First-principles data

## ruthenium metal (space group P6$_3$/mmc, No. 194), H trapped at a vacancy
PBEsol on rescaled r2SCAN geometries results
remark: not checked against measurements
base-10 logarithm of the number of vacancies per host atom needed to bind half of the hydrogen atoms at 100 °C: -7.2
base-10 logarithm of the number of vacancies per host atom needed to bind half of the hydrogen atoms at 400 °C: -4.1
base-10 logarithm of the number of vacancies per host atom needed to bind half of the hydrogen atoms at 800 °C: -2.7

## vanadium aluminum carbide (space group P6$_3$/mmc, No. 194), H trapped at a vacancy of V
PBEsol on rescaled r2SCAN geometries results
remark: not checked against measurements
base-10 logarithm of the number of vacancies per host atom needed to bind half of the hydrogen atoms at 100 °C: -10.6
base-10 logarithm of the number of vacancies per host atom needed to bind half of the hydrogen atoms at 400 °C: -6.1
base-10 logarithm of the number of vacancies per host atom needed to bind half of the hydrogen atoms at 800 °C: -4.0

## titanium (space group P6$_3$/mmc, No. 194), H trapped at a vacancy
PBEsol on rescaled r2SCAN geometries results
remark: not checked against measurements
base-10 logarithm of the number of vacancies per host atom needed to bind half of the hydrogen atoms at 100 °C: -3.7
base-10 logarithm of the number of vacancies per host atom needed to bind half of the hydrogen atoms at 400 °C: -2.3
base-10 logarithm of the number of vacancies per host atom needed to bind half of the hydrogen atoms at 800 °C: -1.7

## MoC (space group P-6m2), H trapped at a vacancy of C
r2SCAN results
remark: not checked against measurements
base-10 logarithm of the number of vacancies per host atom needed to bind half of the hydrogen atoms at 100 °C: -10.1
base-10 logarithm of the number of vacancies per host atom needed to bind half of the hydrogen atoms at 400 °C: -5.8
base-10 logarithm of the number of vacancies per host atom needed to bind half of the hydrogen atoms at 800 °C: -3.9

## platinum dialuminide (space group Fm$\bar{3}$m, No. 225), H trapped at a vacancy of Al
RPBE on rescaled r2SCAN geometries results
remark: not checked against measurements
base-10 logarithm of the number of vacancies per host atom needed to bind half of the hydrogen atoms at 100 °C: -7.6
base-10 logarithm of the number of vacancies per host atom needed to bind half of the hydrogen atoms at 400 °C: -4.4
base-10 logarithm of the number of vacancies per host atom needed to bind half of the hydrogen atoms at 800 °C: -3.0

## hafnium mononitride (space group Fm$\bar{3}$m, No. 225), H trapped at a vacancy of N
RPBE on rescaled r2SCAN geometries results
remark: not checked against measurements
base-10 logarithm of the number of vacancies per host atom needed to bind half of the hydrogen atoms at 100 °C: -22.8
base-10 logarithm of the number of vacancies per host atom needed to bind half of the hydrogen atoms at 400 °C: -12.8
base-10 logarithm of the number of vacancies per host atom needed to bind half of the hydrogen atoms at 800 °C: -8.3

## AlN$_2$Ti (space group I4$_1$/amd, No. 141), H trapped at a vacancy of Ti
r2SCAN+rVV10 on rescaled r2SCAN geometries results
remark: not checked against measurements; the lone vacancy reconstructs, with one Al atom moved from its own site to a site of Ti
base-10 logarithm of the number of vacancies per host atom needed to bind half of the hydrogen atoms at 100 °C: -28.3
base-10 logarithm of the number of vacancies per host atom needed to bind half of the hydrogen atoms at 400 °C: -15.7
base-10 logarithm of the number of vacancies per host atom needed to bind half of the hydrogen atoms at 800 °C: -9.8

## iridium monosilicide (space group Pnma, No. 62), H trapped at a vacancy of Ir
RPBE on rescaled r2SCAN geometries results
remark: not checked against measurements
base-10 logarithm of the number of vacancies per host atom needed to bind half of the hydrogen atoms at 100 °C: -8.1
base-10 logarithm of the number of vacancies per host atom needed to bind half of the hydrogen atoms at 400 °C: -4.4
base-10 logarithm of the number of vacancies per host atom needed to bind half of the hydrogen atoms at 800 °C: -2.7

## tantalum diboride (space group P6/mmm, No. 191), H trapped at a vacancy of Ta
PBEsol on rescaled r2SCAN geometries results
remark: not checked against measurements; the real crystal is probably full of vacancies, unlike this ideal one
base-10 logarithm of the number of vacancies per host atom needed to bind half of the hydrogen atoms at 100 °C: -17.0
base-10 logarithm of the number of vacancies per host atom needed to bind half of the hydrogen atoms at 400 °C: -9.9
base-10 logarithm of the number of vacancies per host atom needed to bind half of the hydrogen atoms at 800 °C: -6.7

## Ag (space group Fm-3m), H trapped at a vacancy
r2SCAN+rVV10 on rescaled r2SCAN geometries results
remark: not checked against measurements
base-10 logarithm of the number of vacancies per host atom needed to bind half of the hydrogen atoms at 100 °C: -3.3
base-10 logarithm of the number of vacancies per host atom needed to bind half of the hydrogen atoms at 400 °C: -2.1
base-10 logarithm of the number of vacancies per host atom needed to bind half of the hydrogen atoms at 800 °C: -1.5

## HfC (space group Fm-3m), H trapped at a vacancy of Hf
r2SCAN results
remark: not checked against measurements; the lone vacancy reconstructs, with host C displaced off the lattice sites
base-10 logarithm of the number of vacancies per host atom needed to bind half of the hydrogen atoms at 100 °C: -29.4
base-10 logarithm of the number of vacancies per host atom needed to bind half of the hydrogen atoms at 400 °C: -16.2
base-10 logarithm of the number of vacancies per host atom needed to bind half of the hydrogen atoms at 800 °C: -10.2

## trimolybdenum silicide (space group Pm$\bar{3}$n, No. 223), H trapped at a vacancy of Mo
RPBE on rescaled r2SCAN geometries results
remark: not checked against measurements
base-10 logarithm of the number of vacancies per host atom needed to bind half of the hydrogen atoms at 100 °C: -14.6
base-10 logarithm of the number of vacancies per host atom needed to bind half of the hydrogen atoms at 400 °C: -8.2
base-10 logarithm of the number of vacancies per host atom needed to bind half of the hydrogen atoms at 800 °C: -5.2